r2SCAN gives InMo4S8 [F-43m, cubic] a NV (300 K) of 8.7e+20 per cm³, an energy offset ΔE to the next same-spin valence band of 0.02 eV and an energy separation between the spin-up and spin-down valence-band maxima of 0.05 eV. r2SCAN gives Rb2LiHg3F12 [R-3, rhombohedral] a NV (300 K) of 7.8e+20 per cm³, an energy offset ΔE to the next same-spin valence band of 0.00 eV and an energy separation between the spin-up and spin-down valence-band maxima of 0.94 eV. r2SCAN+U+rVV10 gives MnOF2 [P-1, triclinic] a NV (300 K) of 2.2e+21 per cm³ and an energy offset ΔE to the next same-spin valence band of 0.01 eV. r2SCAN gives GdNb2O6 [P-1, triclinic] a NV (300 K) of 1.6e+20 per cm³ and an energy offset ΔE to the next same-spin valence band of 0.13 eV. r2SCAN+U gives bismuth manganite [Pnma, orthorhombic] a NV (300 K) of 2.2e+20 per cm³, an energy offset ΔE to the next same-spin valence band of 0.07 eV and an energy separation between the spin-up and spin-down valence-band maxima of 0.59 eV.